Computed values

| formula | system | theory | TS imaginary frequency (lower bound) [cm⁻¹] |
|---|---|---|---|
| α-cristobalite SiO2(101) with 4.9 single silanols per nm² | reaction O-BCl(OH)* + H2O → O-B(OH)2* + HCl (co-reactant's ligand exchange; following O-H* + BCl3 → O-BCl2* + HCl and then O-BCl2* + H2O → O-BCl(OH)* + HCl; the grafted B is bonded to one O of the surface), 1.63 nm² cell | r²SCAN+rVV10 | 334 |